First-principles data

r2SCAN+rVV10 predicts that the reaction C4H11O3Si* + H2O → Si(nBu)(OH)3 + OH* at a full inhibitor layer of butyltrihydroxysilane (bound by Si(nBu)(OH)3 + OH* → SiC4H11O3* + H2O; 4.2 per nm²) on a-HfO₂ with a surface OH coverage of 6.7 per nm² (1.19 nm² supercell) (remark: one patch of a glass that a learned potential made; the reference surface relaxed to a lower form) has an interatomic distance across the newly formed O–Hf bond in the relaxed product of 1.94 Å.